Simulation summary

N on O's site in InGaZnO4 [P2/m] (Ga and Zn ordered in rows, charge +1, spin 1, on the O site with 2 Ga and 2 Zn at a mean 1.99 Å, about Cs symmetry, nucleus: Ga with 4 O at 1.87 to 2.19 Å and 1 N at 1.95 Å, 1.95 Å from the atom with the most spin) was studied in HSE06 hybrid DFT (remark: this charge is never the stable one; the isotropic part lacks core polarization), where its A_iso(⁶⁹Ga) equals -85.4 MHz and its Ga-69 dipolar hyperfine constant A_dip (A∥ = A_iso + 2A_dip) equals 1.11 MHz.

A C atom (in C4H11NSi; bonded to 3 H and Si) of the adsorbed product of the step O-SiMe2(NMe2)* + H → O-SiMe(NMe2)(CH2)* + H2 (earlier: SiMe2(NMe2)2 binds at O-H and loses NMe2 as HNMe2) on SiO₂(101) (α-cristobalite, single SiOH: 4.9 nm⁻²) (adsorbed at an areal density of 0.61/nm²) was studied in PBEsol ΔSCF on r2SCAN+rVV10 geometries (remark: its lab check passed, but had no case like this; the product may have lower forms), where its C 1s XPS peak position on a binding-energy scale zeroed at the adsorbate-free surface's vacuum level and calibrated with one measured line equals 289.98 eV.